DFT results

[r2SCAN] KBO2 (space group R-3c, no. 167): phonon cutoff frequency = 1550 cm⁻¹, centroid of the phonon DOS = 507 cm⁻¹, first-moment Debye temperature = 973 K, largest phonon DOS gap = 182 cm⁻¹, zero-point energy correction = 94.4 meV atom⁻¹, isochoric specific heat capacity (298 K) = 0.797 J/(g K)